Formula; Case; Functional; Remark; ⁴⁷Ti isotropic hyperfine coupling constant [MHz]; ⁴⁷Ti anisotropic hyperfine coupling b (A∥ = a + 2b) [MHz]
rutile (TiO₂); complex formed by an O-site vacancy and a Mg atom occupying a Ti lattice site, charge +1, spin 1/2, about C1 symmetry, nucleus: Ti with 6 O at 1.87 to 2.10 Å, 4.54 Å from the atom with the most spin, mean of 2 alike; r2SCAN on HSE06 geometries; "this charge is never the stable one; in a test radical the isotropic part was over 25% off the all-electron value"; -0.11; -0.27